{"formula": "Au3Sb2Sn", "sg": "I4/mmm", "xc": "r2SCAN", "volume per atom [A^3/atom]": 23}
{"formula": "AuPdSbSn", "sg": "P3m1", "case": "(11-20) face, 4.2 Å thick", "xc": "HSE06", "remark": "doubtful: it includes the strain energy of another functional's geometry", "surface energy [J m⁻²]": 0.7}
{"formula": "AuHfZn4", "sg": "P6/mmm", "case": "(11-20) face, 6.4 Å thick", "xc": "r2SCAN+D3(BJ)+SOC", "work function Φ [eV]": 4.6}
{"formula": "Mo3Ti5", "sg": "Pmm2", "xc": "PET-OMAD-S (machine-learned potential)", "remark": "doubtful: the cell is unstable against strain in DFT", "compression modulus [GPa]": 134}
{"formula": "Ca2Au3Al4Si2", "sg": "Cmmm", "xc": "MS0", "DOS near EF (about ±0.4 eV) [states/eV per atom]": 0.303}
{"formula": "Al3Fe4Si", "sg": "P4/mmm", "case": "(110) face, 9.9 Å thick", "xc": "PET-OMat-S (machine-learned potential)", "surface energy [J m⁻²]": 1.9}
{"formula": "H4NI", "sg": "P4/nmm", "case": "sheet, 1 layer", "xc": "HSE06+D3", "electron effective mass [m_0]": 0.52}
{"formula": "Ba3Ga4Ru4", "sg": "I-42m", "case": "neutral O interstitial (O_i), supercell size: 33 atoms", "xc": "r2SCAN+D3(BJ)-ATM", "computed E_LUMO − E_HOMO [eV]": 0.000}
{"formula": "Mo4Si3W", "sg": "I4/mcm", "case": "(101) face, 6.6 Å thick", "xc": "MVS", "DOS near EF (about ±0.2 eV) [states/eV per atom]": 0.730}
{"formula": "TiTa4NbC6", "sg": "Pmm2", "case": "Hf substituting for Ti, 1 in 4", "xc": "HSE06", "DOS near EF (about ±0.4 eV) [states/eV per atom]": 0.259}
{"formula": "FeGaAl", "sg": "I4mm", "case": "(110) surface, 10.7 Å film", "xc": "r2SCAN", "magnetic moment [Bohr magnetons per atom]": 0.6}
{"formula": "TaW2", "sg": "I4/mmm", "case": "neutral Ta on the W site (TaW), supercell size: 27 atoms", "xc": "optB88-vdW", "DOS near EF (about ±0.4 eV) [states/eV per atom]": 0.500}
{"formula": "Nb2PtS8Sn", "sg": "Pm", "case": "2D slab, 1-layer", "xc": "r2SCAN", "remark": "doubtful: it includes the strain energy of another functional's geometry", "formation energy per atom [eV per atom]": -0.8}
{"formula": "NbSbTi2", "sg": "P4/mmm", "xc": "PET-OMat-S (machine-learned potential)", "volume per atom [A^3/atom]": 18}
{"formula": "Al3As3Ga5P5", "sg": "P1", "case": "Zn dopant on an Al site (ZnAl) (next to 1 As, 1 Ga and 2 P), 1 out of 6", "xc": "HSE06", "computed width of the largest electronic gap close to EF [eV]": 0.881, "computed E_LUMO − E_HOMO [eV]": 0.000}
{"formula": "MoSiTi", "sg": "P31m", "case": "Hf dopant on a Ti site (HfTi), 1 out of 9", "xc": "r2SCAN+SOC", "DOS near EF (about ±0.4 eV) [states/eV per atom]": 0.783}